DFT results

a collision-limit estimate on CCSD(T)//PBE0-D3(BJ) run on gas-phase reaction YCl2(OH) → YCl2 + OH (remark: not checked against measurements) finished: log10 of an upper bound on the high-pressure rate constant in s⁻¹ (200 °C) = -42.3, log10 of an upper bound on the high-pressure rate constant in s⁻¹ (300 °C) = -31.9, log10 of an upper bound on the high-pressure rate constant in s⁻¹ (400 °C) = -24.6
a collision-limit estimate on ωB97M(2)//PBE0-D3(BJ) run on the gas-phase reaction Zr(NMe2)2(OiPr)2 → Zr(NMe2)2(OiPr) + OiPr (remark: not checked against measurements) finished: log10 of an upper bound on the high-pressure rate constant in s⁻¹ (200 °C) = -34.3, log10 of an upper bound on the high-pressure rate constant in s⁻¹ (300 °C) = -24.8, log10 of an upper bound on the high-pressure rate constant in s⁻¹ (400 °C) = -18.2
a collision-limit estimate on CCSD(T)//PBE0-D3(BJ) run on the gas-phase reaction ZrCl3(OMe) → ZrCl2(OMe) + Cl (remark: not checked against measurements) finished: log10 of an upper bound on the high-pressure rate constant in s⁻¹ (200 °C) = -35.0, log10 of an upper bound on the high-pressure rate constant in s⁻¹ (300 °C) = -25.7, log10 of an upper bound on the high-pressure rate constant in s⁻¹ (400 °C) = -19.3
a collision-limit estimate on PBE0-D3(BJ) run on gas-phase reaction Fe(CO)4(PEt3) → Fe(CO)3(PEt3) + CO (remark: not checked against measurements; the functionals disagree widely; a ground state's spin is unsure) finished: log10 of an upper bound on the high-pressure rate constant in s⁻¹ (200 °C) = 0.7, log10 of an upper bound on the high-pressure rate constant in s⁻¹ (300 °C) = 4.1, log10 of an upper bound on the high-pressure rate constant in s⁻¹ (400 °C) = 6.4
a collision-limit estimate on PBE0-D3(BJ) run on gas-phase reaction [In(OMe)]2 → 2 In(OMe) (remark: not checked against measurements) finished: log10 of an upper bound on the high-pressure rate constant in s⁻¹ (200 °C) = 1.7, log10 of an upper bound on the high-pressure rate constant in s⁻¹ (300 °C) = 4.5, log10 of an upper bound on the high-pressure rate constant in s⁻¹ (400 °C) = 6.5
a collision-limit estimate on r2SCAN-D4//PBE0-D3(BJ) run on gas-phase reaction Sr(C5Me5)2 → Sr(C5Me5) + C5Me5 (remark: not checked against measurements) finished: log10 of an upper bound on the high-pressure rate constant in s⁻¹ (200 °C) = -13.3, log10 of an upper bound on the high-pressure rate constant in s⁻¹ (300 °C) = -7.4, log10 of an upper bound on the high-pressure rate constant in s⁻¹ (400 °C) = -3.3
a collision-limit estimate on r2SCAN-D4//PBE0-D3(BJ) run on the gas-phase reaction Ru(acac)2(CO)2 → Ru(acac)2(CO) + CO, acac: acetylacetonato (remark: not checked against measurements) finished: log10 of an upper bound on the high-pressure rate constant in s⁻¹ (200 °C) = -3.8, log10 of an upper bound on the high-pressure rate constant in s⁻¹ (300 °C) = 0.0, log10 of an upper bound on the high-pressure rate constant in s⁻¹ (400 °C) = 2.7
a collision-limit estimate on r2SCAN-D4//PBE0-D3(BJ) run on gas-phase reaction W(NtBu)2Me2 → W(NtBu)2Me + Me (remark: not checked against measurements) finished: log10 of an upper bound on the high-pressure rate constant in s⁻¹ (200 °C) = -15.8, log10 of an upper bound on the high-pressure rate constant in s⁻¹ (300 °C) = -9.8, log10 of an upper bound on the high-pressure rate constant in s⁻¹ (400 °C) = -5.6